Calculated properties

Ba3In2I8 (space group C2); r2SCAN+rVV10; magnetic moment: 0.00 μB/atom
NbLiB₄ (space group P6/mmm); r2SCAN meta-GGA; magnetic moment: 0.00 μB/atom
Mo₃O₁₂B₂ (space group P31m); r2SCAN meta-GGA; magnetic moment: 0.00 μB/atom
BiCdO2Br (space group I4mm); r2SCAN+D3; magnetic moment: 0.00 μB/atom
SrSb (space group Fm-3m); DFT-LDA; magnetic moment: 0.00 μB/atom
Al₂MgTe₂S₂ (space group R-3m); r2SCAN+rVV10; magnetic moment: 0.00 μB/atom
SmNb17O44 (space group I-4); r2SCAN meta-GGA (remark: 4f moments left out); magnetic moment: 0.00 μB/atom
HgRuCsAs (space group P4/nmm); DFT (PBEsol); magnetic moment: 0.00 μB/atom
Lu6Be5F28 (space group I-4m2); r2SCAN meta-GGA; magnetic moment: 0.00 μB/atom
NaSH (space group P6₃mc); r2SCAN+rVV10; magnetic moment: 0.00 μB/atom
HgCsSbSe₃ (space group Cmcm); r2SCAN+rVV10; magnetic moment: 0.00 μB/atom
NiPd2Te6 (space group P-31m); r2SCAN+rVV10; magnetic moment: 0.00 μB/atom
Pd₇Ca₄Ge₆ (space group Im-3m); r2SCAN meta-GGA; magnetic moment: 0.00 μB/atom
Al₄Ga₂Mg₃ (space group P-62m); r2SCAN meta-GGA; magnetic moment: 0.00 μB/atom
KPt₃C₇N₇ (space group C222₁); r2SCAN meta-GGA; magnetic moment: 0.00 μB/atom
PdGe2Se4 (space group P2/m); r2SCAN+rVV10; magnetic moment: 0.00 μB/atom